Calculated properties

Calculations on the aqueous-phase reaction in which the HO2⁻ anion oxidizes the Si-H bond of a SiH(SiH3)2-H cluster used to model silicon (additional explicit waters: none, etchant: 1 mol/L, oxidation mechanism: stepwise) with DLPNO-CCSD(T)/CBS//B3LYP-D4 plus ωB97M-V/SMD solvation (remark: this method missed its lab check; with so few waters the barrier may be far off) yield a free energy of activation ΔG_act (25 °C, max. rise from reactants or any prior minimum) of 42.4 kJ/mol and a log10 k (Eyring, per bond, k in s⁻¹, 25 °C, 1 M etchant) of 5.4.

Calculations on HF2⁻-mediated Ge–O bond scission in the GeO2 model cluster GeF3-OGe(OH)3 in water (3 additional explicit water molecules, 1 M etchant, associative pathway, not the lowest path found) with ωB97M-V/C-PCM//B3LYP-D4 (remark: this method missed its lab check; rough, as a constrained structure stands in for a saddle) yield a free energy of activation ΔG_act (25 °C, max. rise from reactants or any prior minimum) of 57.5 kJ/mol.

With r2SCAN-D4/SMD//B3LYP-D4, we obtain for rupture of the silicon–oxygen bond of the low-k organosilicate model compound Si(CH3)2(OH)-OSi(OH)3 by the combined action of H3PO4 and H3O⁺ in an aqueous medium (3 additional explicit water molecules, 1 M preassociated etchant, direct pathway without an adduct, not the lowest pathway found) (remark: this method missed its lab check) a free energy of activation ΔG_act (25 °C, max. rise from reactants or any prior minimum) of 98.2 kJ/mol.

Calculations on the aqueous cleavage of the Si-C bond of Si(OH)3-CH3 (a cluster model of a low-k organosilicate) by HF (4 further explicit waters, etchant at 1 mol/L, a second alternative to the lowest path found, dissociative path) with DLPNO-CCSD(T)/CBS//B3LYP-D4 plus ωB97M-V/SMD solvation (remark: this method missed its lab check; rough, as a constrained structure stands in for a saddle) yield a free energy of activation ΔG_act (25 °C, max. rise from reactants or any prior minimum) of 198.2 kJ/mol.

Calculations on Ge–Si oxidation by H2O2(aq) in SiGe modeled as the Ge(SiH3)2(OH)-SiH3 cluster (pathway other than the lowest located, oxidation via two or more elementary steps, 3 additional waters treated explicitly, 1 molar etchant) with r2SCAN-D4/SMD//B3LYP-D4 (remark: this method missed its lab check; rough, as a constrained structure stands in for a saddle; ωB97M-V's barriers for Ge and SiGe are far above those from measured etch rates) yield a free energy of activation ΔG_act (25 °C, max. rise from reactants or any prior minimum) of 66.9 kJ/mol.

With ωB97M-V/SMD//B3LYP-D4, we obtain for the cleavage of the Si-N bond in Si(NH2)2(OH)-NHSiH3 (a Si3N4 model cluster) by aqueous F⁻ (no explicit water beyond the model, etchant concentration 1 mol·L⁻¹, associative mechanism) (remark: this method missed its lab check; with so few waters the barrier may be far off; ωB97M-V's Si-N barriers are far below those from measured etch rates) a free energy of activation ΔG_act (25 °C, max. rise from reactants or any prior minimum) of 72.4 kJ/mol, a log10 k (Eyring, per bond, k in s⁻¹, 25 °C, 1 M etchant) of 0.1 and an Eyring log(k_2/M⁻¹ s⁻¹) per bond at 25 °C and infinite dilution of 5.1.

With LC-ωPBE-D3(BJ)/SMD//B3LYP-D4, we obtain for the aqueous cleavage of the Ge-Ge bond of GeH2(GeH3)-GeH3 (a cluster model of germanium) by water (4 further explicit waters, in pure water, direct path with no adduct) (remark: this method missed its lab check; ωB97M-V's barriers for Ge and SiGe are far above those from measured etch rates) a free energy of activation ΔG_act (25 °C, max. rise from reactants or any prior minimum) of 181.0 kJ/mol and a log10 of the Eyring rate constant per bond (s⁻¹) in pure water at 25 °C of -18.9.

With r2SCAN-D4/SMD//B3LYP-D4, we obtain for the aqueous cleavage of the Si-Si bond of SiF3-SiH2F (a cluster model of silicon) by HF2⁻ (3 further explicit waters, etchant at 1 mol/L, an alternative to the lowest path found, associative path) (remark: this method missed its lab check) a free energy of activation ΔG_act (25 °C, max. rise from reactants or any prior minimum) of 62.3 kJ/mol.

With LC-ωPBE-D3(BJ)/SMD//B3LYP-D4, we obtain for the aqueous cleavage of the Ge-O bond of Ge(OGeH3)(OH)2-OGeH3 (a cluster model of GeO2) by HF2⁻ (3 further explicit waters, etchant at 1 mol/L, associative path) (remark: this method missed its lab check) a free energy of activation ΔG_act (25 °C, max. rise from reactants or any prior minimum) of 39.4 kJ/mol and a log10 k (Eyring, per bond, k in s⁻¹, 25 °C, 1 M etchant) of 5.9.

Calculations on cleavage of the B–N bond between B(NH2)2 and NHB(NH2)2 by F⁻ (aq), cluster model of BN (microsolvated by 3 extra waters, 1 mol/L etchant, associative route) with r2SCAN-D4/SMD//B3LYP-D4 (remark: this method missed its lab check) yield a free energy of activation ΔG_act (25 °C, max. rise from reactants or any prior minimum) of 110.0 kJ/mol and a log10 k (Eyring, per bond, k in s⁻¹, 25 °C, 1 M etchant) of -6.5.

Calculations on the aqueous cleavage of the P-O bond of PO(OH)2-OPO(OH)2 (a cluster model of phosphosilicate glass) by F⁻ (3 further explicit waters, etchant at 1 mol/L, associative path) with ωB97M-V/C-PCM//B3LYP-D4 (remark: this method missed its lab check) yield a free energy of activation ΔG_act (25 °C, max. rise from reactants or any prior minimum) of 88.6 kJ/mol and a log10 k (Eyring, per bond, k in s⁻¹, 25 °C, 1 M etchant) of -2.7.

With LC-ωPBE-D3(BJ)/SMD//B3LYP-D4, we obtain for the breaking of the Si-N bond of the SiN_x model cluster Si(NH2)(OH)2-NH2 by the H3PO4/H3O⁺ pair in water (3 additional explicit water molecules, 1 M preassociated etchant, associative pathway) (remark: this method missed its lab check; ωB97M-V's Si-N barriers are far below those from measured etch rates) a free energy of activation ΔG_act (25 °C, max. rise from reactants or any prior minimum) of 37.1 kJ/mol and a log10 of the Eyring rate constant per bond (s⁻¹) at 25 °C and 1 M preassociated etchant of 6.3.

Calculations on the aqueous oxidation of the Si-H bond of SiH(GeH3)(OH)-H (a cluster model of SiGe) by H2O2 (3 further explicit waters, etchant at 1 mol/L, an alternative to the lowest path found, multistep oxidation) with ωB97M-V/C-PCM//B3LYP-D4 (remark: this method missed its lab check; probably too high, as this functional overestimates saddles with a long O-O bond) yield a free energy of activation ΔG_act (25 °C, max. rise from reactants or any prior minimum) of 128.2 kJ/mol.

With ωB97M-V/C-PCM//B3LYP-D4, we obtain for aqueous-phase Si–O bond scission in the SiO2 cluster model Si(OSiH3)(OH)F-OSiH3 by HO2⁻ without O–O cleavage in the anion (microsolvated by 3 extra waters, 1 mol/L etchant, associative route) (remark: this method missed its lab check) a free energy of activation ΔG_act (25 °C, max. rise from reactants or any prior minimum) of 61.2 kJ/mol and a log10 k (Eyring, per bond, k in s⁻¹, 25 °C, 1 M etchant) of 2.1.

With ωB97M-V/C-PCM//B3LYP-D4, we obtain for the aqueous cleavage of the Si-N bond of Si(SiH3)(NH2)2-NHSiH3 (a cluster model of silicon-rich nitride) by HF with H3O⁺ (3 further explicit waters, etchant at 1 mol/L, its parts already together, associative path) (remark: this method missed its lab check; probably overstates the barrier, as another protonated group would leave first; ωB97M-V's Si-N barriers are far below those from measured etch rates) an activation free energy at 25 °C (largest rise from the reactants or any earlier minimum, on or off the pathway) of 49.0 kJ/mol and a log10 of the Eyring rate constant per bond (s⁻¹) at 25 °C and 1 M preassociated etchant of 4.2.

Calculations on low-k OSG Si-O scission by HF2⁻(aq) with NH4⁺(aq) (cluster model Si(OSiH3)(CH3)2-OSiH3) (3 additional explicit water molecules, 1 M preassociated etchant, alternative associative pathway, not the lowest path found) with ωB97M-V/C-PCM//B3LYP-D4 (remark: this method missed its lab check) yield a free energy of activation ΔG_act (25 °C, max. rise from reactants or any prior minimum) of 92.3 kJ/mol.